Task: estimate the ωB97M-V//ωB97X-D3(BJ) result for gas-phase fragmentation of the ClOF⁻ anion to F⁻ and neutral ClO (remark: not checked against measurements).
Answer: dissociation energy at 0 K 1.18 eV

Q: What does ωB97M-V//ωB97X-D3(BJ) give for the gas-phase dissociation GeCl3(NEt2)⁻ → GeCl2(NEt2) + Cl⁻ (remark: not checked against measurements)?
A: The dissociation energy at 0 K is 1.60 eV.

Task: estimate the ωB97M-V//ωB97X-D3(BJ) result for the gas-phase dissociation B(SiMe3)Cl2⁺ → BCl2⁺ + SiMe3 (remark: not checked against measurements).
Answer: dissociation energy at 0 K 2.35 eV

Q: What does ωB97M-V//ωB97X-D3(BJ) give for the gas-phase dissociation GaH(OEt)⁻ → GaH⁻ + OEt (remark: not checked against measurements; a structure keeps a stray imaginary mode)?
A: The dissociation energy at 0 K is 3.72 eV.